HSE06 run on Ru5Rh intermetallic (space group Cm, No. 8), (010) surface plane, slab thickness = 4.0 Å finished: mean density of states in a window of roughly ±0.2 eV centred on EF = 0.844 states/eV per atom
r2SCAN run on Ti2Co3Ni intermetallic (space group R-3m, No. 166), manganese-for-titanium substitution, 1 in every 8 substituted (remark: doubtful: the cells may be in different spin or electronic states, so their differences needn't come from the stated change) finished: lattice parameter a = 4.653 Å, lattice parameter c = 11.90 Å, ⟨dNN⟩ (dopant site, 16-fold coordination) = 2.790 Å, ΔV/V (per-atom volumes) = 3.757 %
PBEsol+DMFT run on Co2PtNi3 (space group R-3m), (0001) surface, 6.2 Å film finished: largest long-lived d-shell local moment in the paramagnetic state = 1.464 μB, largest instantaneous d-electron local moment = 1.836 μB, effective mass enhancement = 3.343
vdW-DF-cx run on Ba2CoN2 (barium cobalt nitride) (space group C2/m, No. 12), (010) surface plane, slab thickness = 8.4 Å (remark: doubtful: it includes the strain energy of another functional's geometry) finished: surface energy per unit area = 0.9 J/m²
DD-r2SCANH run on CsK2Au3Sb2 (cesium potassium gold antimonide) (space group R-3m, No. 166), sodium-for-cesium substitution, 1 in every 4 substituted finished: calculated largest eigenvalue gap in the neighborhood of the Fermi level = 1.667 eV, calculated energy gap between occupied and unoccupied states = 1.667 eV
LDA run on RbMnP (rubidium manganese phosphide) (space group P4/nmm, No. 129), neutral hydrogen in an interstitial position, 24-atom cell, chemical potentials of the pure elements (remark: doubtful: it includes the strain energy of another functional's geometry) finished: energy of formation = 0.1 eV
rev-vdW-DF2 run on PbO (lead oxide) (space group Pnma, No. 62), 2D form, 2-layer slab finished: CBM depth below vacuum = 2.8 eV
PBEsol run on MnAu6Ag2 intermetallic (space group C2/m, No. 12), (001) surface plane, slab thickness = 16.4 Å finished: surface energy per unit area = 1.3 J/m²